Computed values

r2SCAN meta-GGA predicts that FeTaO4 [Cmm2] (remark: not the ground state) has a ρ of 7.450 g/cm3, a mean NN distance of 1.958 Å, a cell length a of 6.598 Å, a length of lattice vector b of 6.655 Å, a c of 9.161 Å and a shortest Fe nearest-neighbor distance of 1.975 Å.
GGA-PBE predicts that Ba$_{2}$LaTaO$_{6}$ [No. 38] has a ρ of 6.228 g/cm3, a mean NN distance of 2.163 Å, a cell length a of 8.392 Å, a length of lattice vector b of 6.525 Å, a c of 6.724 Å and a mean La-site bond distance (CN = 6) of 2.393 Å.
GGA-PBEsol gives InBSb$_{2}$ [No. 156] (at 6 GPa) a ρ of 6.992 g/cm3, a mean NN distance of 2.361 Å, a d$_{min}$(Sb–first shell) of 2.154 Å, a maximum first-shell bond length around antimony of 2.223 Å and a ΔV/V of -13.05 %.
GGA-PBEsol gives Sc$_{2}$InN$_{3}$ [No. 164] a ρ of 5.889 g/cm3, a mean NN distance of 2.246 Å, a cell length a of 3.216 Å, a c of 7.765 Å and a mean In-site bond distance (CN = 6) of 2.306 Å.